Q: What does harmonic transition-state theory on rev-vdW-DF2 give for the dissociation of adsorbed SiClOCH(CH3)2 into adsorbed CH3CH(CH3)O and SiCl on the Si-terminated C54 TiSi2(111) surface (remark: this method missed its lab check on barriers)?
A: The log10 k_fwd (s⁻¹) at 200 °C is 5.3, the log10 k_fwd (s⁻¹) at 300 °C is 6.4, the log10 k_fwd (s⁻¹) at 400 °C is 7.2 and the log10 of the backward rate constant in site⁻¹ s⁻¹ at 300 °C and unit coverages is 8.6.

Task: estimate the r2SCAN + transition-state theory result for O vacancy in amorphous In–Ga–Zn–O with a cation ratio In:Ga:Zn of 1:1:2 (mean over samples) (remark: a learned potential made the glass; not checked against measurements).
Answer: base-10 logarithm of the defect diffusivity in cm²/s at 100 °C in the +2 charge state -18.0, base-10 logarithm of the defect diffusivity in cm²/s at 200 °C in the +2 charge state -14.5, base-10 logarithm of the defect diffusivity in cm²/s at 300 °C in the +2 charge state -12.3 and base-10 logarithm of the defect diffusivity in cm²/s at 400 °C in the +2 charge state -10.8

Q: What does r2SCAN+rVV10 give for layered hexagonal AlN alloyed with B (4.17% of the cation sublattice), flat layers imposed (clamped to the wurtzite phase's (0001) plane at +3% biaxial strain, one quasi-random Al46B2N48 cell) (remark: not checked against measurements)?
A: The energy above the wurtzite film is 232.9 meV per formula unit.

Q: What does HSE06 on r2SCAN+rVV10 geometries give for an m-Hf0.5Zr0.5O2 (110) slab in vacuum (P21/c, 8 cation layers) (Hf and Zr in alternate planes, in-plane lattice relaxed, with areas as cut, bare) (remark: not checked against measurements; the k-mesh can miss a band edge)?
A: The ionisation potential averaged over the two faces is 6.76 eV, the mean electron affinity of the two faces is 1.56 eV and the calculated E_g (counting any surface states) is 5.21 eV.

Q: What does r2SCAN + Boltzmann transport with a constant relaxation time give for L12 Ni3Sn (r2SCAN structure) (remark: this method missed its lab check on Hall coefficients for a constant mean free path; the mean Hall coefficient's sign depends on the scattering that is assumed)?
A: The normal Hall coefficient at 295 K (low field, negative for n-type conduction) is -10.4 ×10⁻¹⁰ m³/C.

Q: What does LAK on r2SCAN geometries give for a Ga atom (bonded to 4 O at 1.84 to 1.91 Å) in amorphous In-Ga-Zn oxide (In:Ga:Zn = 3:1:2) (defect-free, quenched sample 3) (remark: such values missed their lab check; a learned potential made the glass; the sign means little, as η is near 1)?
A: The ⁷¹Ga quadrupolar coupling constant C_Q is -14.7 MHz.

Task: estimate the RPBE + defect scattering theory result for O in an interstitial position in AlRu (Pm-3m, cubic) (remark: not checked against measurements).
Answer: Δρ_0/c in the dilute limit 4.64 μΩ cm per at.%

Task: estimate the ωB97M-V/C-PCM//B3LYP-D4 with no outer waters result for the exchange reaction HF + [WO2F2(OH)(H2O)]⁻ ⇌ H2O + [WO2F3(H2O)]⁻ in aq. solution (remark: not checked against measurements, and ωB97M-V/SMD's mean absolute error on binding constants is 8.1 log units).
Answer: base-10 logarithm of the equilibrium constant at 25 °C 6.7

Q: What does PBEsol on HSE06+D3(BJ) geometries give for an O dangling bond (backed by two Al) with added H (charge 0; 1.7 Å into the amorphous Al2O3 from the interface; nearest its centre are H at 0.5 Å, O at 0.5 Å and Al at 2.2 Å) in a stack of a-Al2O3/ML-MoS2 (remark: atoms' shifts narrowly missed their lab check; one small model of the interface; includes a wider rearrangement of the stack)?
A: The defect-induced O 1s BE shift in the initial-state approximation (one atom, 3.1 Å from the defect center) is -2.00 eV, the defect-induced O 1s BE shift in the initial-state approximation (one atom, 3.2 Å from the defect center) is -0.20 eV, the defect-induced Al 2p BE shift in the initial-state approximation (one atom, 3.3 Å from the defect center) is -0.86 eV, the defect-induced O 1s BE shift in the initial-state approximation (one atom, 3.3 Å from the defect center) is -0.02 eV, the defect-induced S 2p BE shift in the initial-state approximation (one atom, 3.3 Å from the defect center) is -0.10 eV and the defect-induced Al 2p BE shift in the initial-state approximation (one atom, 3.5 Å from the defect center) is -0.01 eV.

Q: What does r2SCAN+rVV10 give for 12.5 cat.% Y-doped monoclinic (P21/c) ZrO2 with charge-compensating vacancies on 3.12% of the oxygen sites and the dopants filling consecutive cation planes perpendicular to the c axis of the polar phase (stress-free, Zr28Y4O62 cell)?
A: The mean Born dynamical charge of Y is 3.95 e, the mean Born dynamical charge of Zr is 5.21 e and the mean Born dynamical charge of O is -2.61 e.

Q: What does B2GP-PLYP-D3(BJ)//ωB97X-D3(BJ) give for the gas-phase ion-pair formation e⁻ + ZnMe(hfac) → Zn(hfac)⁻ + CH3⁺ + e⁻ (hfac: hexafluoroacetylacetonato) (remark: not checked against measurements)?
A: The thermodynamic threshold energy at 0 K is 10.50 eV.

Task: estimate the r2SCAN-D4//ωB97X-D3(BJ) result for the gas-phase dissociative ionization e⁻ + Nb(NtBu)H3 → Nb(NtBu)H2⁺ (rearranged) + H + 2 e⁻ (remark: not checked against measurements; a ground state's spin is unsure).
Answer: thermodynamic threshold energy at 0 K 9.99 eV

Task: estimate the LAK on r2SCAN geometries result for an O atom (bonded to 4 In; 3.25 Å from the defect) at an O vacancy holding one H (charge -1; as H on metal; the missing O was bonded to 2 In, 1 Ga and 1 Zn; nearest metals Ga at 2.1 Å, In at 2.1 Å, Zn at 2.4 Å, In at 2.5 Å and In at 3.6 Å) in amorphous In-Ga-Zn oxide (In:Ga:Zn = 3:2:1) (remark: such values missed their lab check; a learned potential made the glass; metals trap two of the electrons, and in HSE06 such forms are almost never as stable as charge +1; includes a lasting rearrangement of the glass).
Answer: electric quadrupole coupling constant C_Q of the O-17 nucleus 2.23 MHz

Task: estimate the HSE06 ΔSCF on r2SCAN geometries result for P replacing Si in O4SiZr (I41/amd, tetragonal) (charge +1, atom: O with 1 P at 1.54 Å and 2 Zr at 2.23 to 2.36 Å, 1.5 Å from the defect) (remark: such values missed their lab check).
Answer: O 1s core-level shift (CLS) referenced to the ideal bulk crystal 1.39 eV

Task: estimate the PBEsol on rescaled r2SCAN geometries (VASP) result for substitutional Ru on the Al site at the (111) intrinsic stacking fault in Al (Fm-3m, cubic) (relative to its site in the bulk) (remark: not checked against measurements; the reference site may not be converged).
Answer: segregation energy in a hexagonally stacked layer 1.2 Å from the fault centre 0.108 eV, E_seg (cubic stacking, 3.5 Å from the fault midplane) 0.142 eV and E_seg (cubic stacking, 5.8 Å from the fault midplane) -0.085 eV

Q: What does ωB97M-V//ωB97X-D3(BJ) give for gaseous B(SMe)3 (name: tris(methanethiolato)borane)?
A: The proportion of S 3p character in the vertically ionised molecular orbital is 93 %, the proportion of H 1s character in the vertically ionised molecular orbital is 5 % and the RMS radius of the vertically ionized orbital is 2.1 Å.

Task: estimate the HSE06-D3(BJ)//r2SCAN+rVV10 result for the reaction O-InMe2* + H2O → O-InMe(OH)* + CH4 (co-reactant's ligand exchange; following O-H* + InMe3 → O-InMe2* + CH4; the grafted In is bonded to one O and one OH of the surface) on hydroxylated bixbyite In2O3(111) with 3.4×10¹⁴ cm⁻² bridging OH groups (1.78 nm² cell) (remark: r2SCAN+rVV10 missed its lab check on barriers; a higher saddle may lie on the way; the barrier may be largely the molecule's release from another site).
Answer: forward reaction barrier from the adsorbed state 1.61 eV, E_TS − E(separated reactants) 0.56 eV and reverse barrier height with respect to the products in their adsorbed state 1.63 eV

Q: What does transition-state theory on optB88-vdW//r2SCAN+rVV10 give for bis(ethylcyclopentadienyl)ruthenium adsorbed on a full inhibitor layer of acetic acid (bound by AcOH + OH* → C2H3O2* + H2O; 5.7 per nm²), less one molecule per cell, on native cobalt oxide, modelled as wurtzite CoO(0001) with 5.7 bridging OH/nm² (1.40 nm² cell, gas at 10 Pa) (remark: not checked against measurements; this method nearly closes the oxide's gap; with estimated vibrations)?
A: The base-10 logarithm of the equilibrium fractional coverage of the intact adsorbate at 250 °C, without reactions is -5.6.

Task: estimate the DD-PBE0 result for N on O's site in amorphous In-Ga-Zn oxide (In:Ga:Zn = 1:3:2) (at an O site originally bonded to Ga at 1.79 Å, Zn at 1.94 Å, Zn at 2.10 Å, In at 2.41 Å) (remark: a learned potential made the glass; not checked against measurements, and a related check on crystals missed; one site in one model).
Answer: reaction energy ΔE for V_O (charge 0) + ½N2 → filled site (charge -1) with E_F at the conduction band minimum (negative if favourable) 0.54 eV and reaction energy ΔE for V_O (charge +2) + ½N2 → filled site (charge -1) with E_F at the conduction band minimum (negative if favourable) -2.04 eV

Task: estimate the RPBE//rev-vdW-DF2 result for the reaction CH3CHO* → CH2CHO* + H* on Ru(0001).
Answer: barrier height from the adsorbed reactant to the transition state 0.34 eV and transition-state energy referenced to the vapour-phase reactant 0.15 eV

Task: estimate the transition-state theory on r2SCAN+rVV10 result for the reaction Mo(CO)6 → MoC6O6(NH2)* (in which the surface's Si-N bond parts, with what it took from the surface in brackets) at a full inhibitor layer of hexafluoroacetylacetone (enol) (bound by Hhfac + NH2* → C5HO2F6* + NH3; 1.7 per nm²), less one molecule per cell, on amorphous Si3N4 surface with 4.3 NH2 nm⁻² and 4.3 NH nm⁻² (1.16 nm² cell, gas at 10 Pa) (remark: not checked against measurements; its edge-sharing tetrahedra may be unusually reactive; one patch of a glass that a learned potential made; the slab has a lower form; with estimated vibrations).
Answer: log10 of the forward prefactor in s⁻¹ at 250 °C, with the adsorbed state as the initial state 10.5 and log10(k/s⁻¹) from the adsorbed state at 250 °C -3.8

Task: estimate the RPBE result for AlC2Ta3 (P63/mmc, hexagonal) (remark: not checked against measurements).
Answer: electron-phonon coupling strength λ 0.0808, transport electron-phonon coupling constant λ_tr along a 0.0784, c-axis transport electron–phonon coupling constant 0.0808 and logarithmic average phonon frequency ω_log 22.1 meV

Q: What does HSE give for a Ge atom (bonded to 2 Si at 2.36 to 2.41 Å and 1 Ge at 2.47 Å; 0.0 Å from the defect's centre; 0.5 Å into the Si0.5Ge0.5 from the interface) at a Ge dangling bond (backed by two Si and one Ge) (charge 0; spin moment 1 μB; 0.5 Å into the Si0.5Ge0.5 from the interface) in a stack of SiO2 on relaxed Si0.5Ge0.5(001) (remark: one small model of the interface; the alloy is an ordered stand-in)?
A: The IAO partial charge on Ge in the ground state is -0.08 e.

Task: estimate the B2GP-PLYP-D3(BJ)//ωB97X-D3(BJ) result for the gas-phase dissociative electron attachment e⁻ + Mo(tBu)F5 → Mo(tBu)F4⁻ + F (remark: not checked against measurements).
Answer: thermodynamic threshold energy at 0 K 0.64 eV